Computed values

With HSE06, we obtain for cubic CsLiO4Se (F-43m) a ΔH_f of -1.50 eV atom⁻¹.
With PET-OMAD-S+D3(BJ) (machine-learned potential), we obtain for monoclinic ordered Bi2Te2.25S0.75 (Pm) a ΔH_f of -0.24 eV atom⁻¹.
With MACE-MPA-0 (machine-learned potential), we obtain for Hf2InC (R-3m) a ΔH_f of -0.73 eV atom⁻¹.
With rVV10, we obtain for monoclinic Br4HfI2Ru (C2/m) a ΔH_f of -1.12 eV atom⁻¹.
With r²SCAN, we obtain for monoclinic ordered Cd0.2Mg0.8S0.4Te0.6 (Cm) a ΔH_f of -1.14 eV atom⁻¹.
Calculations on Mg2PtSi2 (P4/mbm) with r²SCAN yield a ΔH_f of -0.51 eV atom⁻¹.
Calculations on tetragonal ordered Sn0.375Si0.625 (I-42m) with r²SCAN yield a ΔH_f of 0.13 eV atom⁻¹.
With vdW-DF-C09, we obtain for trigonal C2CsKPd (P3m1) a ΔH_f of 0.03 eV atom⁻¹.
With r²SCAN, we obtain for trigonal Al2Ga3Sc (P-3m1) a ΔH_f of -0.26 eV atom⁻¹.
Calculations on orthorhombic Ag2Se3Si (Imm2) with SevenNet-l3i5 (machine-learned potential) yield a ΔH_f of -0.25 eV atom⁻¹.
Calculations on tetragonal Co2Si2Y (I4/mmm) with r²SCAN yield a ΔH_f of -0.78 eV atom⁻¹.
With rVV10, we obtain for orthorhombic ordered Hf0.25Zr0.75Pd2 (Immm) (remark: doubtful: it includes the strain energy of another functional's geometry) a ΔH_f of -0.75 eV atom⁻¹.
With PBEsol, we obtain for trigonal BaGa2Pd2Y (P-3m1) a ΔH_f of -0.76 eV atom⁻¹.
With TM, we obtain for rhombohedral O8Se2SnTl2 (R-3m) a ΔH_f of -0.93 eV atom⁻¹.
Calculations on Y2AlInCl8 (P-1) with optB86b-vdW (remark: doubtful: it includes the strain energy of another functional's geometry) yield a ΔH_f of -1.89 eV atom⁻¹.
With BLYP, we obtain for orthorhombic Hf2N4TaZr (Pmm2) (remark: doubtful: it includes the strain energy of another functional's geometry) a ΔH_f of -1.67 eV atom⁻¹.
With r²SCAN, we obtain for ZrTaC (R3m) a ΔH_f of -0.64 eV atom⁻¹.
With MS0, we obtain for monoclinic MoO2S2Tl2 (C2/c) (remark: doubtful: it includes the strain energy of another functional's geometry) a ΔH_f of -1.03 eV atom⁻¹.
With r²SCAN, we obtain for hexagonal discandium carbide (Sc2C) (P63/mmc) a ΔH_f of -0.59 eV atom⁻¹.
Calculations on tetragonal AlCu2Ti (P4mm) with HSE06 (remark: doubtful: it includes the strain energy of another functional's geometry) yield a ΔH_f of -0.18 eV atom⁻¹.
With LDA, we obtain for HgZn4SeTe4 (R3m) a ΔH_f of -0.38 eV atom⁻¹.
With r2SCAN+D4, we obtain for InGa5Sb6 (P3m1) a ΔH_f of -0.19 eV atom⁻¹.
With PBEsol, we obtain for CrCu3TeSe3 (R3m) a ΔH_f of -0.22 eV atom⁻¹.
With LDA, we obtain for GeRu2O6 (P-31m) (remark: doubtful) a ΔH_f of -1.50 eV atom⁻¹.